Computed values

At the r2SCAN meta-GGA level, InYTe2 [Cccm] shows a mean atomic volume of 31 Å^3/atom.